{"formula": "Si3N4 on Si(001)", "case": "N atom (bonded to 3 Si at 1.65 to 1.78 Å; 2.8 Å from the defect's centre; 3.7 Å into the amorphous Si3N4 from the other interface) at an N vacancy (charge +1; 4.3 Å into the amorphous Si3N4 from the interface) in a stack", "xc": "HSE06", "remark": "one small model of the interface", "IAO-derived net atomic charge q(N) in the ground state [e]": -1.07}